First-principles data

InPd₁₂Sb₃ (space group No. 123) / r²SCAN / calculated energy band gap: 0.00 eV
Fe₉Rh₇ (space group No. 221) / r²SCAN / D(E_F): 0.61 per eV per atom
Ag₈Al₄Zn (space group No. 12) / r²SCAN / formation energy: -0.03 eV/atom
BiRhSc (space group No. 216) / r²SCAN / calculated energy band gap: 0.00 eV